Computed values

We ran rSCAN on a neutral hydrogen vacancy defect (VH) in SnAlN2H (space group #187) (30-atom cell) (remark: doubtful: the moment doesn't fit the electron count, so bands are partly filled on this k-mesh) and found that its net spin magnetisation per cell is 0.690 μB and its maximum local spin moment is 0.025 μB.